First-principles data

one O2 molecule on free-standing monolayer 1H-MoS2 with one Mo vacancy, at the equilibrium physisorption geometry; r2SCAN+rVV10 (remark: the molecule can also react with the sheet); distance of its centre of mass from the sheet's mid-plane: 4.62 Å; lateral distance of its centre of mass from the defect's centre: 0.62 Å; acute angle between the molecule's axis and the sheet's normal: 90 degrees; Bader charge of the molecule: -0.01 e; shortest distance from the molecule's O to the sheet's S: 3.47 Å; O-O bond length in the molecule: 1.223 Å